First-principles data

- CaAgSbO4 (I-4, tetragonal): MACE-MPA-0 (machine-learned potential) (remark: doubtful: it relaxed to a cell whose proportions differ from the given one's by over 8%) second-order elastic constant C44 12.20 GPa, Hill-averaged Poisson ratio 0.392, longitudinal wave velocity of the polycrystalline aggregate 3.725 km/s, isotropic aggregate V_S 1.568 km/s, Debye temperature (elastic) 191.8 K
- CaAu2In (Fm-3m): DFT-r2SCAN second-order elastic constant C44 20.63 GPa, Hill-averaged Poisson ratio 0.388, longitudinal wave velocity of the polycrystalline aggregate 2.983 km/s, isotropic aggregate V_S 1.278 km/s, Debye temperature (elastic) 155.0 K